First-principles data

We ran r²SCAN on ordered CaCu2Te1.5Se0.5 (Cm) (at 3 GPa) and found that its computed bandgap is 1.08 eV. We ran r²SCAN on 8H-SiC (+1.5% uniaxial strain along [0001]) and found that its min. optical phonon freq. at Γ (imag. as negative) is 114.3 cm-1, its mean κ_lat (T = 300 K) is 317.3 W/(m K), its in-plane (⊥ c) lattice thermal conductivity at room temperature is 355.3 W/(m K), its lattice thermal conductivity κ_L along c at room temperature is 241.3 W/(m K) and its κ_l,avg (300 K, no isotope scattering) is 357.3 W/(m K). In experiments on unstrained SiC (4H, P63mc), the thermal conductivity is 345 W/(m K) (single crystal, along c, 300 K, semi-insulating). In experiments on unstrained SiC (6H, P63mc), the thermal conductivity is 4.9 W/(cm K) (298 K) and the thermal conductivity is 490 W/(m K) (single crystal, in the basal plane, 300 K, high purity). When SrYScTe4 (P2/m) (+2.4% biaxial strain in the (001) plane, other dimensions held) is calculated with PET-OMAD-S (machine-learned potential) (remark: without LO-TO splitting), the highest Γ-point phonon frequency is 209 cm-1. When RbIn2TlSe4 (P-6m2) (+2% biaxial strain in the (10-10) plane, other dimensions held) is calculated with GGA-PBEsol (remark: without LO-TO splitting), the highest Γ-point phonon frequency is 195 cm-1. When TiCu3S4 (P-43m) is calculated with HSE (remark: without LO-TO splitting), the highest Γ-point phonon frequency is 462 cm-1. We ran HSEsol on KGaSnSeS3 (P1) and found that its volume is 28.1 Å^3/atom. When PdNiAuIn (Pmmm) is calculated with OFR2, the formation energy from the elements is -0.26 eV/atom. We ran r²SCAN on SnHfSi2O8 (Cmm2) and found that its directionally averaged hole effective mass (harmonic mean) is 1.844 m₀.